Computed values

tetragonal La<sub>2</sub>Co<sub>4</sub>Ge<sub>3</sub>As (P4mm, #99), neutral antisite Ge on the Co sublattice (GeCo) (next to 2 As and 2 Ge), 30 atoms per supercell
functional: r²SCAN+rVV10
near-Fermi-level density of states (DOS, window half-width ≈ 0.4 eV): 0.575 states/eV per atom
spin polarisation near the Fermi level: -8.72 %
net spin magnetic moment per cell: 9.961 Bohr magnetons
max. atomic spin moment m<sub>s</sub>: 1.304 Bohr magnetons

TiS2, Ta substituting for Ti in a sheet, 6.25% Ta
functional: DFT-LDA
near-Fermi-level density of states (DOS, window half-width ≈ 0.4 eV): 0.282 states/eV per atom